With DFT-r2SCAN, we obtain for SnCs2BrCl3I2 (space group Cm) a total energy with respect to the Fmm2-ordered phase of 3.784 meV/atom.